Simulation summary

Calculations on AgCrTe2(11-20) surface (space group R-3m) (3.9 Å thick film) with DFT-r2SCAN yield a mean distance to the nearest neighbour of 2.656 Å, a distance between the film's outermost nuclei of 2.319 Å and a shortest distance between two atoms of 2.649 Å.
Calculations on Cu2HgSiSe2Te2 (space group Aem2) with DFT-PBEsol yield an energy of formation of -0.14 eV per atom.
Calculations on a chlorine-on-selenium substitution (ClSe) (next to 1 Mg and 3 Sc) in MgYSc4Se8 (space group R3m) (substituted fraction x = 1/16) with SevenNet-0 (machine-learned potential) yield a substitution energy of -0.04 eV.
Calculations on Mg15BiTe16 (space group I-43m) with DFT-r2SCAN yield a lattice constant a of 13.02 Å.
Calculations on Ga3BNAs3(010) surface (space group Cm) (9.1 Å thick film) with DFT-r2SCAN yield a theoretical smallest direct gap of 0.959 eV.
Calculations on the (11-20) surface of Sc2AsTe (space group P63/mmc) (9.8 Å film) with DFT (LDA) (remark: doubtful: it includes the strain energy of another functional's geometry) yield a surface energy of 1.23 J/m².
Calculations on La2FeAlC (space group P4/mmm) with PBEsol+DMFT yield a largest lasting moment of a d shell in the paramagnet of 0.980 μB, a largest instantaneous moment of a d shell of 2.040 μB and a mass enhancement of the quasiparticles of 1.994.
Calculations on Sc4Te4Se(110) surface (space group C2/m) (11.3 Å thick film) with DFT (LDA) yield a work function of 3.96 eV.
Calculations on a sheet of ScTaO4 (space group P2/m) (2 layers) with DFT-r2SCAN yield a theoretical smallest direct gap of 4.049 eV.
With revTPSS, we obtain for Pb5S2SeTe2(010) surface (space group Imm2) (12.4 Å thick film) (remark: doubtful: it includes the strain energy of another functional's geometry) a surface energy of 0.14 J/m².
Calculations on Sr2HgP2 (space group Cmc21) with DFT-r2SCAN yield an energy of formation of -1.01 eV per atom.
Calculations on Ba4Mg3Ag(110) surface (space group P4/mmm) (8.9 Å thick film) with HISS yield a theoretical band gap of 0.00 eV.
Calculations on a neutral gallium-site vacancy (VGa) (site 5 of 8) in ordered GaP0.875As0.125 (space group P1) (vs. pure elements, 32 atoms/cell) with DFT (LDA) (remark: doubtful: it includes the strain energy of another functional's geometry) yield a defect formation energy of 4.41 eV.
Calculations on Se substituting for As (site 1 of 4) in GaAl4NAs4 (space group Cm) (1 in 20) with DFT-HSE06 yield a theoretical widest gap near the Fermi level of 1.222 eV and a theoretical gap between filled and empty levels of 0.000 eV.
Calculations on the (100) surface of CeTiGe (space group I4/mmm) (4.0 Å film) with DFT-r2SCAN (remark: doubtful) yield a surface energy of 1.38 J/m².
Calculations on TaPt(110) surface (space group Cmcm) (5.4 Å thick film) with N12 yield a theoretical band gap of 0.00 eV. When bulk TaPt (phase not stated) is measured, the band gap is 0 eV (a metal, no gap).